Within HSE06, Sc2InAlN4 (scandium indium aluminum nitride) [P2/m] is found to have a ΔH_f of -1.2 eV per atom.